compound & space group & case & functional & remark & result \\
\hline
ordered Sc0.5In0.5N & R-3m, no. 166 & - & GGA-PBE & - & lowest optical phonon at the zone centre (negative if imaginary) 124.2 cm⁻¹; mean electronic relative permittivity 9.228; long-wavelength refractive index (mean over directions) 3.038; birefringence (extraordinary less ordinary index) -0.071 \\
HfSi & Cmmm, no. 65 & initial space group Amm2 & DFT-LDA & doubtful: it includes the strain energy of another functional's geometry & energy relative to the Cmmm structure 0.18 meV/atom \\